crystal & space group & system & functional & remark & work function Φ [eV] \\
\hline
Ca4AuSnN2 & Amm2, #38 & (110) facet, slab thickness = 7.1 Å & LDA & - & 2.93 \\
Ru5Rh & C2/m, #12 & (100) facet, slab thickness = 4.7 Å & HSE06 & - & 4.54 \\
In2GaV3C3Ge3 & - & freestanding sheet & MS2 & doubtful & 4.03 \\
Sc4RhInGa2 & R-3m, #166 & (11-20) facet, slab thickness = 4.7 Å & PBEsol & - & 3.45 \\
Ti2W3 & R-3m, #166 & (0001) facet, slab thickness = 4.6 Å & r2SCAN & - & 3.51 \\
Co4Ni5 & I4/mmm & (001) surface, 3.5 Å film & HSE06 & doubtful: the run may have ended in a false, metastable or unconverged electronic or spin state & 4.19 \\
Nb5Al3 & - & (101)-cut slab, roughly 11 Å in thickness, outermost Nb sites occupied by Hf & HSE06 & - & 3.93 \\
Sc4NS & C2/m & (010) surface, 6.7 Å film & PBEsol & - & 3.11 \\